First-principles data

formula & case & theory & remark & shortest Si–N interatomic distance involving the solute [angstrom] & atoms-in-molecules (AIM) charge of the Si solute atom [e] & local magnetic moment of the Si solute from Hirshfeld analysis [Bohr magnetons] & silicon solute atomic volume from Voronoi analysis [Å³] \\
\hline
Si substituting for Ru at the coincidence interface of RuAl(110) with N-terminated TiN(111) & most stable site, one solute atom per 1.64 nm², matched at 13:21 surface cells, rotated by 11.3°, TiN strained by 1.7% and -1.2% & DFT (r2SCAN) & an idealized interface, with no sites tried inside the TiN & 1.79 & 0.26 & 0.00 & 12.3 \\